{"compound": "CuNaSi", "space_group": "Pnma", "method": "r2SCAN", "formation energy [eV per atom]": -0.01}
{"compound": "NaW3Te3", "space_group": "C2/m", "method": "r²SCAN+rVV10", "formation energy [eV per atom]": -0.26}